- Hg3Be2Se4Te in Imm2: DFT-LDA computed bandgap energy 0.0 eV
- GeBi2S2Te2 in Imm2: DFT (r2SCAN) ρ 6.289 g/cc, average nearest-neighbor distance ⟨dNN⟩ 2.651 Å, unit-cell edge length a 5.729 Å, lattice parameter b 6.159 Å, c 12.12 Å, Bi-site bond length averaged over the 6 nearest neighbours 3.020 Å
- C10H6S2 in P-1: DFT-LDA (remark: doubtful) hole eff. mass (directional harmonic avg.) 3.923 m_e
- HfZrSTeSe2 in Pm, -1.5% biaxial strain in the (100) plane: r2SCAN+D3(BJ) DOS within ~0.2 eV of EF 0.068 states/eV per atom, strain energy per atom 5.229 meV/atom, half-trace of the in-plane stress tensor (compression negative) -2.030 GPa
- Cu3Ag in Pmm2: DFT (PBEsol) DOS within ~0.2 eV of EF 0.323 states/eV per atom, VRH shear modulus G 44.90 GPa, aggregate Young's modulus Y (VRH) 122.4 GPa, νH 0.363, longitudinal sound speed in the polycrystalline material 4.646 km/s, transverse wave speed cT in a polycrystalline solid 2.153 km/s
- SnSeTe in P1, on the lattice of GeSeTe: HSE06+D3(BJ) computed minimum direct band gap 1.057 eV
- PtTlSe in C2/m: DFT (PBEsol) atomic volume 24 Å3/atom
- Rb2FeF5 in P4/mmm: DFT (PBEsol) formation energy -2.5 eV atom⁻¹
- PdCoPt4 in Pmmm: GAM (remark: doubtful) atomic volume 15 Å3/atom
- RbAuC2 in P4/mmm: PET-MAD-S 1.6+D3(BJ) (machine-learned potential) VRH shear modulus G 16.70 GPa, aggregate Young's modulus Y (VRH) 43.65 GPa, c11 28.57 GPa, c12 17.91 GPa, c13 -0.48 GPa, c33 391.4 GPa
- Ba2SiGeTe6 in P-1, P-1 order with 100% unlike pairs: DFT (PBEsol) formation energy -0.7 eV atom⁻¹
- Cr3Si-type V3Ge, +1.5% uniaxial strain along [110]: DFT (r2SCAN) DOS within ~0.2 eV of EF 1.380 states/eV per atom, strain energy per atom 1.474 meV/atom, uniaxial stress σ (positive in tension) 2.439 GPa
- BaSrAg2Au2Sn2Se8 in P2, +2% biaxial strain in the (001) plane, other dimensions held: DFT (r2SCAN) computed bandgap energy 0.6 eV
- Cu2SnS2Te in Imm2: r2SCAN+D3(BJ) (remark: doubtful: the gap is so narrow that the bands may be crossed or inverted) computed minimum direct band gap 0.116 eV
- LaFCl2 in R3m: HSE06+D3 ρ 3.881 g/cc, average nearest-neighbor distance ⟨dNN⟩ 2.692 Å, unit-cell edge length a 4.160 Å, Cl-site bond length averaged over the 6 nearest neighbours 2.983 Å
- ordered As2S1.5Te1.5, ultrathin sheet, -3% biaxial strain in its plane: DFT (PBEsol) (remark: doubtful) E_vac − E_CBM 5.0 eV